Simulation summary

r2SCAN meta-GGA run on orthorhombic Al2 As2 Ga1 Sb1 in Imm2 (remark: without LO-TO splitting) finished: maximum zone-center phonon frequency (no LO-TO splitting) = 353 cm⁻¹
DFT (PBEsol) run on NaTbO2 in I41/amd, -0.5% biaxial strain in the (001) plane (remark: without LO-TO splitting) finished: maximum zone-center phonon frequency (no LO-TO splitting) = 389 cm⁻¹
DFT (PBEsol) run on tetragonal Au1 Cu1 Sn1 in I4/mmm, uniaxial [110] strain of +4.5%, laterally clamped (remark: without LO-TO splitting) finished: maximum zone-center phonon frequency (no LO-TO splitting) = 172 cm⁻¹
r2SCAN meta-GGA run on Sr10MgCd in I4/mmm, on the lattice of Ca10MgCd (remark: without LO-TO splitting) finished: maximum zone-center phonon frequency (no LO-TO splitting) = 204 cm⁻¹
HSE06 hybrid DFT run on orthorhombic Ir5 Pt1 in Cmmm, biaxially strained by +2% in the (001) plane (remark: without LO-TO splitting) finished: maximum zone-center phonon frequency (no LO-TO splitting) = 201 cm⁻¹
DFT-LDA run on orthorhombic ordered GeS0.5Se0.5Te in Imm2 (remark: without LO-TO splitting) finished: maximum zone-center phonon frequency (no LO-TO splitting) = 244 cm⁻¹
DFT (PBEsol) run on cubic C1 In1 Pt3 in Pm-3m (remark: without LO-TO splitting) finished: maximum zone-center phonon frequency (no LO-TO splitting) = 376 cm⁻¹
DFT (PBEsol) run on monoclinic Ca1 F5 Zn1 in C2/c, in the SrZnF5 lattice (remark: without LO-TO splitting) finished: maximum zone-center phonon frequency (no LO-TO splitting) = 488 cm⁻¹
SevenNet-0 (machine-learned potential) run on tetragonal Ag1 Co2 Ni3 in P4/mmm (remark: without LO-TO splitting) finished: maximum zone-center phonon frequency (no LO-TO splitting) = 266 cm⁻¹
HSE06 hybrid DFT run on tetragonal Al2 Ni1 Pt1 in P4/mmm, uniaxial [001] strain of -0.8% (remark: without LO-TO splitting) finished: maximum zone-center phonon frequency (no LO-TO splitting) = 339 cm⁻¹
r2SCAN meta-GGA run on cubic Co1 In1 Ni1 Sc1 in F-43m (remark: without LO-TO splitting) finished: maximum zone-center phonon frequency (no LO-TO splitting) = 256 cm⁻¹
PET-MAD-S 1.6 (machine-learned potential) run on monoclinic Co4 Lu1 Y3 in Cm, at p = 5 GPa (remark: without LO-TO splitting) finished: maximum zone-center phonon frequency (no LO-TO splitting) = 292 cm⁻¹
BEEF-vdW run on tetragonal Pd3 Sc1 Zn2 in P4/mmm (remark: without LO-TO splitting) finished: maximum zone-center phonon frequency (no LO-TO splitting) = 240 cm⁻¹
HSE06 hybrid DFT run on hexagonal dipotassium diselenide in P6_3/mmc (remark: without LO-TO splitting) finished: maximum zone-center phonon frequency (no LO-TO splitting) = 266 cm⁻¹
DFT (PBEsol) run on cubic Li2 Rh1 Sb1 in F-43m (remark: without LO-TO splitting) finished: maximum zone-center phonon frequency (no LO-TO splitting) = 398 cm⁻¹
DFT (PBEsol) run on trigonal As1 Bi1 Ca1 O6 in P312, biaxially strained by -0.5% in the (11-20) plane (remark: without LO-TO splitting) finished: maximum zone-center phonon frequency (no LO-TO splitting) = 642 cm⁻¹
r2SCAN meta-GGA run on cubic Ag1 Ni3 in Pm-3m, in the Ni3In lattice (remark: without LO-TO splitting) finished: maximum zone-center phonon frequency (no LO-TO splitting) = 239 cm⁻¹
MACE-MPA-0+D3(BJ) (machine-learned potential) run on CuNbO3 in C2/m, +2% biaxial strain in the (001) plane, other dimensions held (remark: without LO-TO splitting) finished: maximum zone-center phonon frequency (no LO-TO splitting) = 852 cm⁻¹
HSE06 hybrid DFT run on orthorhombic N1 Zn1 Zr2 in Cmcm (remark: without LO-TO splitting) finished: maximum zone-center phonon frequency (no LO-TO splitting) = 553 cm⁻¹
PET-OMat-S (machine-learned potential) run on rhombohedral Al1 Ni2 Sr1 in R-3m (remark: without LO-TO splitting) finished: maximum zone-center phonon frequency (no LO-TO splitting) = 354 cm⁻¹
PET-OMAD-S+D3(BJ) (machine-learned potential) run on trigonal ordered In0.125Ga0.875Se0.75S0.25 in P3m1, at p = 1.5 GPa (remark: without LO-TO splitting) finished: maximum zone-center phonon frequency (no LO-TO splitting) = 334 cm⁻¹
PET-OMat-S (machine-learned potential) run on cubic Co1 Mn7 in Fm-3m (remark: without LO-TO splitting) finished: maximum zone-center phonon frequency (no LO-TO splitting) = 278 cm⁻¹
MACE-MPA-0 (machine-learned potential) run on cubic Pb1 S4 Zn3 in P-43m (remark: without LO-TO splitting) finished: maximum zone-center phonon frequency (no LO-TO splitting) = 282 cm⁻¹
r2SCAN meta-GGA run on trigonal ordered Cd0.75Hg0.25S0.5Te0.5 in P3m1 (remark: without LO-TO splitting) finished: maximum zone-center phonon frequency (no LO-TO splitting) = 275 cm⁻¹